Computed values

[SCAN] TiTaRuCu in No. 99 (remark: doubtful: it includes the strain energy of another functional's geometry): E_f = -0.35 eV per atom
[PBE+D3(BJ)] BiAsSe2 in No. 156: E_f = -0.19 eV per atom
[DFT (PBEsol)] Co4Ni4Ge3Si5 in No. 6: E_f = -0.51 eV per atom
[PET-MAD-S 1.6 (machine-learned potential)] AuScGa2 in No. 225: E_f = -0.35 eV per atom
[PET-OMat-S+D3(BJ) (machine-learned potential)] GeSiP2 in P3m1: E_f = -0.04 eV per atom
[PBE+D3] B6N5Sb in Cm: E_f = -0.67 eV per atom
[r2SCAN meta-GGA] Laves phase RbBi2 (remark: doubtful): E_f = -0.34 eV per atom
[revPBE] Cd2BiTaO6 in R-3 (remark: doubtful: it includes the strain energy of another functional's geometry): E_f = -1.55 eV per atom
[DFT (PBEsol)] In2B2AsSb3 in No. 25: E_f = 0.37 eV per atom
[r2SCAN meta-GGA] MgZnGe2O6 in No. 8: E_f = -1.89 eV per atom
[DFT (PBE)] BaAg2O2 in No. 164: E_f = -0.94 eV per atom
[LAK] ZrPb4Ge5 in I-4: E_f = 0.24 eV per atom